Calculated properties

According to r2SCAN+rVV10, Sr5Ca2Bi5 [C2/m] has a nearest-neighbour bond length d(Ca–Bi) of 3.12 Å and a nearest-neighbour bond length d(Sr–Bi) of 3.32 Å.
At the r²SCAN level, PtSi2Y [#71] shows a bulk elastic modulus of 139 GPa.
At the r2SCAN+rVV10 level, Cs2HgSn3S8 [P212121] shows an electron effective mass along a of 0.28 m0, a m_e*[001] of 0.34 m0 and an electron effective mass m_e* along the b direction of 0.37 m0.
At the HSE06 level, S6Sb2ScTl3 [#12] shows a calculated bandgap energy of 1.21 eV.